DFT results

We ran PBEsol on Pt3AgIn2 (P4/mmm) and found that its elastic stiffness coefficient c33 is 205.7 GPa, its elastic stiffness coefficient c44 is 61.46 GPa, its Poisson's ratio νH in the Hill approximation is 0.403, its longitudinal sound speed in the polycrystalline material is 3.806 km s⁻¹, its polycrystalline shear wave velocity is 1.536 km s⁻¹ and its Debye temperature (elastic) is 202.3 K.

We ran LDA on Ca2Li2STeF2 (P4mm) and found that its incompressibility is 58 GPa.